Calculations on a 2D sheet of indium monosulfide (InS) with optB88-vdW yield an E$_{vac}$ − E$_{CBM}$ of 5.04 eV.
Calculations on a sheet of SnBiSbTe4 with LDA yield an E$_{vac}$ − E$_{CBM}$ of 4.45 eV.
Calculations on a 2D sheet of InSbSeTe$_2$ (+1% equibiaxial in-plane strain) with HSEsol (remark: doubtful) yield an E$_{vac}$ − E$_{CBM}$ of 4.90 eV.
With PBE, we obtain for a 2D sheet of molybdenum diselenide (MoSe$_2$) (in the MoS$_2$ lattice) an E$_{vac}$ − E$_{CBM}$ of 3.78 eV.